r2SCAN run on tetragonal Be₂GeP₄Sn (space group I4̄), calculated at 600 K finished: lattice thermal conductivity = 18 W/m·K, lattice thermal conductivity κ_pure of isotopically pure material = 19 W/m·K, lattice contribution to the thermal conductivity with 100 nm grains = 7.2 W/m·K, thermal diffusivity of the lattice = 8.5 mm²/s, CV/V = 2.09 MJ/(m³ K), anharmonic linewidth/frequency (heat-capacity-weighted, %) = 0.77
r2SCAN run on CuMgRhF6 (space group P42nm) finished: ε(0) = 14.2
r2SCAN+U run on monoclinic Ca₂CoO₆Zr (space group P2₁/c) finished: highest lattice vibrational frequency = 772 cm-1, first moment of the normalized phonon density of states = 346 cm-1, Debye characteristic temperature from the first moment of the phonon spectrum = 665 K, largest phonon band gap = 105 cm-1, vibrational zero-point energy = 64.4 meV atom⁻¹, heat capacity per unit mass at constant volume and 298 K = 0.597 J/(g K)
HSE06 + spin-orbit coupling run on orthorhombic Hg₂S₃Zn (space group Cmc2₁) finished: Seebeck coefficient α at 900 K without doping = -519 μV/K